| Formula | Symmetry | Theory | Remark | Enthalpy of mixing ΔH$_{mix}$ from the Cc end members Li$_2$SiSe$_3$ and Li$_2$SiS$_3$ [meV atom⁻¹] |
|---|---|---|---|---|
| Li2SiSeS2 | Cc | PBEsol+D3(BJ) | doubtful: it includes the strain energy of another functional's geometry | -8.016 |